First-principles data

compound; space group; case; method; coefficient of linear thermal expansion (CLTE) at 300 K from MD simulations using a universal machine-learning potential [10⁻⁶/K]
Au4Ti; I4/m; temperature: 1000; PET-OMat, by classical dynamics at 300 K; 16.2
In2Ti2N; R-3m; temperature: 1600; PET-MAD, by classical dynamics at 300 K; 10.6
CrInBa3O6; R-3c; temperature: 1600; PET-OMat, by classical dynamics at 300 K; 15.8
MoHfN; P4/nmm; temperature: 1600; PET-MAD, by classical dynamics at 300 K; 6.9